[DFT (r2SCAN)] Ti3Nb2Ga3 [P63/mcm]: crystallographic density D_x = 6.61 g/cm3, energy relative to competing phases = 63 meV atom⁻¹, atomization energy per atom = 4.85 eV/atom, DOS at the Fermi level = 0.32 per eV per atom
[DFT (r2SCAN)] Ba₂CdPd₂ [#71]: crystallographic density D_x = 7.10 g/cm3, energy relative to competing phases = 31 meV atom⁻¹, atomization energy per atom = 3.21 eV/atom, DOS at the Fermi level = 0.73 per eV per atom